DFT results

1. Si2Cl6_ad on the Si termination of tetragonal MoSi2(112) already bearing Br adatoms at an areal density of 4.8 nm⁻², 1.24 nm² surface supercell: rev-vdW-DF2 Cl-Si bond length of the adsorbed species 2.05 angstrom, Si–Si bond length in the adsorbate 2.35 angstrom